Calculated properties

crystal & space group & method & result \\
\hline
Mg$_{2}$ZrS$_{3}$O & #8 & r²SCAN & average electronic part of the relative permittivity 4.645; n$_{∞}$ (orientational average) 2.155 \\
CdSn$_{2}$I$_{6}$ & #12 & LDA & conduction-band effective mass 0.44 m0 \\